First-principles data

When L10 NiAu ((001)-layered antiferromagnetic order) is calculated with r2SCAN+rVV10, the largest spin moment on one atom is 0.002 μB.
We ran PBE+U on GdAl3BC2 (P6_3mc) and found that its largest spin moment on one atom is 6.880 μB.
When chromium(III) oxide (R-3c) ((10-10) in-plane biaxial strain of +2%, no out-of-plane cell relaxation) is calculated with WC, the largest spin moment on one atom is 2.688 μB. As measured, unstrained Cr2O3 (corundum, R-3c) has an ordered moment of 2.76 μB (for Cr).
When Na6FeO4 (P6_3mc) is calculated with PBE+U, the largest spin moment on one atom is 4.080 μB.
We ran DFT (r2SCAN) on Fe2MoO6 (P4_2/mnm) and found that its largest spin moment on one atom is 4.050 μB.
When Gd2SiMoO8 (I-4) ((001) in-plane biaxial strain of +1.5%, no out-of-plane cell relaxation) is calculated with DFT (PBEsol), the largest spin moment on one atom is 6.788 μB, the energy relative to the unstrained cell is 5.762 meV/atom and the mean in-plane stress, positive in tension is 5.424 GPa.
We ran PBE+U on NaAsVO4 (R-3) and found that its largest spin moment on one atom is 2.620 μB.
We ran PBE+U on Mn2Zn2OF6 (Fd-3m) and found that its largest spin moment on one atom is 4.650 μB.
When cobalt gallate (Fd-3m) (+2% [110] uniaxial strain) is calculated with DFT (PBE), the largest spin moment on one atom is 2.541 μB, the energy relative to the unstrained cell is 2.508 meV/atom and the uniaxial stress, positive in tension is 3.860 GPa.
We ran DFT (PBE) on Li3CuF6 (R-3) and found that its largest spin moment on one atom is 1.068 μB and its energy relative to the Pna21 structure is 1.48 meV/atom.
When CuFeZr2O6 (R3) is calculated with hybrid DFT (HSE06), the largest spin moment on one atom is 4.077 μB.
When manganese(II) pyrophosphate (P2_1/c) (ε_biax = -1.6% in the (001) plane) is calculated with hybrid DFT (HSE06) (remark: not the ground state), the largest spin moment on one atom is 4.600 μB.
When a sheet of VTe2 (on the lattice of MoTe2) is calculated with DFT (PBEsol), the largest spin moment on one atom is 0.821 μB.
We ran PBE+U on Lu4Mn3O12 (I4/mmm) and found that its largest spin moment on one atom is 3.030 μB.
We ran SCAN on CrAlO2Cl2 (Pmm2) and found that its largest spin moment on one atom is 2.727 μB.
When MnNbO4 (Cmmm) (external pressure of 4 GPa) is calculated with AM05, the largest spin moment on one atom is 3.249 μB.